With HSE06@PBE, we obtain for SrCdBiF in P4/nmm a theoretical min. direct gap of 1.119 eV. Calculations on Si2GeO6 in C222 (+1.6% biaxial strain in the (001) plane) with DFT-PBEsol yield a d_max from Ge to its first coordination shell of 1.735 angstrom and an out-of-plane strain normal to (001) of -2.038 %. With hybrid DFT (HSE06), we obtain for YIn2GaO6 in R3 (+1% uniaxial strain along [1-100]) a theoretical min. direct gap of 3.631 eV. Calculations on cubic ZrS₂ (zirconium(IV) sulfide) in Fm3̄m with WC yield an atomic volume of 19.8 Å^3/atom. Calculations on hexagonal ordered Ta₀.₂Nb₀.₈C in P6̄m2 with DFT (r2SCAN) yield a density of states within about 0.2 eV of the Fermi energy of 0.780 states/eV per atom. With DFT (r2SCAN), we obtain for orthorhombic Zr₂PbSrO₆ in Pmm2 (cell parameters taken from CaPbZr₂O₆) a theoretical band-gap energy of 4.06 eV. With WC, we obtain for cubic BiNiCuAg in F4̄3m (cell parameters taken from AgCuNiSn) a total magnetic moment per atom of 0.00 μ_B/atom. Calculations on a sheet of VSe2 (on the lattice of VS2) with DFT-PBE yield a mean distance to the closest neighbouring atom of 2.465 angstrom, a vertical distance between the top and bottom atoms of 3.288 angstrom and an average of the 3 shortest interatomic distances from the Se site of 2.465 angstrom. With rigid-ion Morse (force field), we obtain for MgCr2O4 in Fd-3m (-0.8% uniaxial strain along [111]) (remark: not the ground state) a ΔE vs. the undeformed cell of 0.497 meV atom⁻¹ and an applied uniaxial stress (σ > 0 for tension) of -1.875 GPa. With GW (G0W0 from PBE), we obtain for trigonal ordered Sc₀.₅Al₀.₅N in P3m1 a theoretical band-gap energy of 4.10 eV. Calculations on monoclinic Nb₂ScLaO₈ in C2 with SevenNet-l3i5 (machine-learned potential) yield a VRH shear modulus G of 34.54 GPa, a VRH-averaged elastic modulus E of 95.13 GPa, an isotropic Poisson ratio (VRH) of 0.377, a longitudinal wave speed cL in a polycrystal of 5.712 km s⁻¹, a S-wave velocity of the polycrystalline material of 2.538 km s⁻¹ and a Debye temperature from elastic wave velocities of 364.1 K. Calculations on monoclinic PtNbS₄ in P2/m with PBE+D3(BJ) yield an average of the 3 shortest interatomic distances from the S site of 2.444 angstrom.